First-principles data

| Crystal | Symmetry | Case | Method | Remark | Result |
|---|---|---|---|---|---|
| orthorhombic Nb2AsP | Imm2 | (0 1 0) surface, 8.6 Å film | PW91 | - | density of states within about 0.2 eV of the Fermi level 0.742 states/eV per atom |
| monoclinic Bi2SbGaTe6 | Cm | - | rev-vdW-DF2 | doubtful | density of states within about 0.2 eV of the Fermi level 0.157 states/eV per atom |
| fluorite-type NiSi2 | - | (1 1 1) surface, 9.3 Å film | rev-vdW-DF2 | - | density of states within about 0.2 eV of the Fermi level 0.344 states/eV per atom |
| orthorhombic WMoGe2Si2 | Amm2 | - | revPBE | - | density of states within about 0.2 eV of the Fermi level 0.141 states/eV per atom |
| YRh2Ge2 | I4/mmm | (100) surface, 6.1 Å film | DFT-PBEsol | - | density of states within about 0.2 eV of the Fermi level 0.583 states/eV per atom |
| YBr | P-3m1 | sheet, 1 layer | vdW-DF | - | density of states within about 0.2 eV of the Fermi level 1.423 states/eV per atom |
| AlCu | - | (110) slab, about 8 Å thick, with In for the outermost Al | DFT-PBE | doubtful | density of states within about 0.2 eV of the Fermi level 0.307 states/eV per atom |
| tetragonal NbNiSi | P42/mmc | - | DFT-PBE | - | density of states within about 0.2 eV of the Fermi level 1.047 states/eV per atom; shear modulus (Hill average) 39.02 GPa; Young's modulus (Hill average) 108.2 GPa; elastic constant C11 228.0 GPa; elastic constant C12 141.7 GPa; elastic constant C13 119.2 GPa |
| hexagonal Ge | P63/mmc | (0001) surface, 12.4 Å film | revPBE | - | density of states within about 0.2 eV of the Fermi level 0.461 states/eV per atom |
| Ti2CN | R-3m | (11-20) surface, 9.0 Å film | r2SCAN+D3(BJ)-ATM | - | density of states within about 0.2 eV of the Fermi level 0.450 states/eV per atom |
| hexagonal ZrWC2 | P-6m2 | - | DFT-PBEsol | - | density of states within about 0.2 eV of the Fermi level 0.176 states/eV per atom; mean Fermi velocity 5.037 10⁵ m/s; shear modulus (Hill average) 162.0 GPa; Young's modulus (Hill average) 413.6 GPa; elastic constant C11 555.5 GPa; elastic constant C12 192.7 GPa |
| rutile VO2 | P42/mnm | (001) surface, 6.8 Å film | DFT (LDA) | - | density of states within about 0.2 eV of the Fermi level 0.662 states/eV per atom |